Computed values

hafnium interfacial diffusion at the coincidence-lattice interface of Rh(111) against Al-terminated Al₂O₃(0001) in its α phase, lattices matched 3:1 by surface cells, in-plane rotation 30°, Al₂O₃ lattice strained to fit by -2.2% and -2.2%
functional: DFT (r2SCAN)
remark: this method missed its lab check; an idealized interface; the cell's two interfaces act on each other across the thin layer
Hf–V pair migration energy along [1̄01] (Rh sites): 1.87 eV
Hf–V pair migration energy along [12̄1] (Rh sites): 1.87 eV